At the r2SCAN with half a core hole level, an O atom (neighbours Ga at 1.83 Å (which has 4 O), In at 2.15 Å (5 O), In at 2.18 Å (5 O)) in amorphous InGaZnO4 of low density (5.24 g/cm³) (defect-free, quenched sample 5, 1 eV broadening, energy scale calibrated to ZnO's measured peak) (remark: not checked against measurements; a learned potential made the glass) shows an O K-edge XANES peak height (absolute cross section, peak 1 of 3) of 1.16 Mb, an O K-edge XANES peak height (absolute cross section, 2nd of 3 peaks) of 1.00 Mb and an O K-edge XANES intensity at the top of peak 3 of 3 (as a cross section) of 0.79 Mb.
According to r2SCAN+rVV10//rev-vdW-DF2, Al(CH₃)₃* → Al(CH₃)₂* + CH₃* on CH₃-precovered (5.3 nm⁻²) Al/Ni-terminated NiAl(110) (slab area 0.94 × 10⁻¹⁴ cm² per cell) (remark: the same calculation in rev-vdW-DF2 missed its lab check on clean surfaces' barriers; the saddle has no imaginary mode on a rigid slab) has a reverse activation energy relative to the separately adsorbed products of 0.51 eV.
At the rev-vdW-DF2 level, solid Zn4(C7H14NO2)4(Me)4 (C7H14NO2 has SMILES CC(C)N(C(=O)[O-])C(C)C) (molecular crystal, P41, Z = 4 (primitive cell)) shows a mean r(Zn–O) of 2.064 Å, a mean r(Zn–C) of 1.959 Å, a closest approach of hydrogen atoms in different molecules of 2.14 Å, an intermolecular d_min(C···H) of 2.79 Å, an intermolecular d_min(O···H) of 2.62 Å and an intermolecular d_min(Zn···C) of 3.74 Å.
According to B3LYP-D4/C-PCM with no outer waters, aqueous [RuO2(C2O4)(H2O)] (trigonal bipyramidal, triplet, ligand bound by 2 carboxyl O; ligand, in any protonation state: oxalate) has a maximum harmonic frequency ω_max of 3760 cm⁻¹.
According to PBEsol on HSE06 geometries, silver at the gallium position in GaAs (charge -1, spin 1/2, about C1 symmetry, nucleus: As with 4 Ga at 2.45 to 2.47 Å, 3.95 Å from the atom with the most spin) (remark: sensitive to the k-mesh; the isotropic part lacks core polarization; in a test radical the isotropic part was over 25% off the all-electron value) has an A_iso(⁷⁵As) of 17.3 MHz and an axial hyperfine interaction parameter b for ⁷⁵As (where A∥ = a + 2b) of 14.0 MHz.
At the r2SCAN on HSE06 geometries level, titanium at the zirconium position adjacent to germanium at the zirconium position in m-ZrO₂ (charge +1, spin 1/2, about C1 symmetry, nucleus: Ti with 7 O at 1.84 to 2.44 Å, part of the defect, 2.02 Å from the atom with the most spin) (remark: not checked against measurements; a lower, rearranged state exists; the sign means little, as η is near 1) shows a ⁴⁷Ti quadrupolar coupling constant of 25.6 MHz.
At the ωB97M-V/C-PCM//B3LYP-D4 level, cleavage of the Si–O bond in Si(CH₃)₂(OH)-OSi(OH)₃, a molecular model of low-k organosilicate glass, by aqueous HF + H₃O⁺ (3 additional explicit water molecules, 1 M preassociated etchant, direct pathway without adduct formation) (remark: this method missed its lab check; the change with temperature is unreliable) shows a base-10 logarithm of the per-bond Eyring rate in s⁻¹ at 80 °C and a pre-associated etchant concentration of 1 mol L⁻¹ of -0.8.
At the PBEsol on HSE06 geometries level, a vacant gallium site adjacent to tin at the gallium position in GaN (charge 0, spin 1, about Cs symmetry, nucleus: Ga with 4 N at 1.88 to 1.97 Å, 3.86 Å from the atom with the most spin) (remark: the isotropic part lacks core polarization) shows a ⁶⁹Ga isotropic hyperfine coupling of -14.8 MHz and a Ga-69 dipolar hyperfine constant A_dip (A∥ = A_iso + 2A_dip) of -0.03 MHz.
According to B3LYP-D4/C-PCM, low-k OSG Si-C hydrolysis (aqueous, ethylenediamine-assisted, cluster model Si(OSiH₃)(OH)₂-CH₃) (with 3 extra explicit water molecules and 1 M etchant, via an associative route) (remark: this method missed its lab check) has a ΔG(lower → upper point) at T = 25 °C using the barrier-determining pair from ωB97M-V of 162.8 kJ/mol.
According to a mean-field microkinetic model on r2SCAN+rVV10//rev-vdW-DF2 (worse than guessing on published processes), thermal ALD of Ti5Si3 on Si/Ti-terminated Ti5Si3(0001) from Ti(N(CH3)2)2Cl2, then Si2Cl6, then H2 (doses: 10 Pa for 2 s then 100 Pa for 10 s then 100 Pa for 10 s, with 5 s purges) (remark: this model missed its lab check; growth from the precursor alone may be false; the model has no sink for the precursor's carbon, so any that stays limits growth; some by-products' volatility is assumed; no growth of Ti5Si3, with solid TiN favoured; that may be false, as this functional puts deposition too far uphill) has a net areal density of Si atoms added per cycle at 200 °C of 0.00 atoms/nm² and a net areal density of Ti atoms added per cycle at 200 °C of 0.00 atoms/nm².
According to LAK on r2SCAN geometries, a Zn atom (bonded to 5 O; 3.69 Å from the defect) at interstitial H (charge -1; as H on metal; nearest metals Zn at 1.7 Å, In at 2.1 Å, In at 2.2 Å, In at 3.0 Å and In at 3.0 Å) in amorphous indium-zinc oxide (2:1 In:Zn) (remark: such values missed their lab check; a learned potential made the glass; usually not the lowest form at this charge) has a ⁶⁷Zn NQCC (C_Q) of 14.4 MHz.
At the r2SCAN on r2SCAN+rVV10 geometries level, a freestanding (111)-oriented monoclinic HfO₂ (P21/c) thin film with a thickness of 6 cation layers (bare slab, 2 Y_Hf + 1 V_O per 49 Å² cell, Y in the topmost cation layer) (remark: the same calculation in r2SCAN+rVV10 missed its lab check) shows a segregation energy ΔE_seg (zero for Y at the film centre, negative = more stable) of -1.045 eV per Y.
At the hybrid DFT (HSE06) level, substitutional defect Fe_Zr in an unsupported 1T-ZrSe₂ sheet one monolayer thick (remark: such values missed their lab check) shows a (2-/-) charge transition level above the VBM of 1.03 eV, a (2-/-) charge transition level below the CBM of 0.17 eV and a position of the -1/-2 defect transition level relative to E_vac of -5.15 eV.
According to DFT (r2SCAN), Mg on B's site next to Si on B's site in BN (space group F-43m) (in its lowest form at each charge) (remark: not checked against measurements) has a relaxation volume in charge state 0 of 16.8 Å3, a lowest (most negative or least positive) strain derivative of the formation energy among defect orientations, (001) biaxial tension, q = 0 of -655 meV/%, a largest (most positive or least negative) strain derivative of the formation energy among defect orientations, (001) biaxial tension, q = 0 of -621 meV/%, a strain derivative of the defect formation energy for uniaxial stress along [110] (tensile strain positive), charge state 0, minimum over defect orientations of -349 meV/% and a dE_f/dε for uniaxial stress ∥ [110] (ε > 0 in tension, q = 0, max. over orientations) of -299 meV/%.
According to optB86b-vdW on r2SCAN geometries, bismuth at the aluminum position in AlSc (space group Pm3̄m) (remark: not checked against measurements) has a dissolution energy of Bi with elemental bulk Bi and Al as reference states of 0.98 eV.
At the G0W0@ωB97X-D3(BJ)//ωB97X-D3(BJ) level, gaseous GeH2(thf) (name: dihydrido(tetrahydrofuran)germanium) shows a binding energy of occupied level 7 counted down from the HOMO, degenerate levels counted once of 14.9 eV, a binding energy of occupied level 8 counted down from the HOMO, degenerate levels counted once of 15.4 eV, a binding energy of occupied level 9 counted down from the HOMO, degenerate levels counted once of 15.8 eV, a binding energy of occupied level 10 counted down from the HOMO, degenerate levels counted once of 16.4 eV, a binding energy of occupied level 11 counted down from the HOMO, degenerate levels counted once of 17.8 eV and a binding energy of occupied level 12 counted down from the HOMO, degenerate levels counted once of 18.2 eV.